Sc$_3$CoIrSn (I4/mmm, No. 139) by r²SCAN (remark: doubtful: it relaxed to a cell whose proportions differ from the given one's by over 8%) → mixing enthalpy with respect to P4/mmm Sc$_3$Ir$_2$Sn and P4/mmm Sc$_3$Co$_2$Sn -12.49 meV/atom, ν (Hill average) 0.298, polycrystalline longitudinal elastic wave velocity v$_l$ 4.779 km s⁻¹, aggregate shear-wave velocity V$_S$ 2.562 km s⁻¹, Debye temperature from elastic wave velocities 323.0 K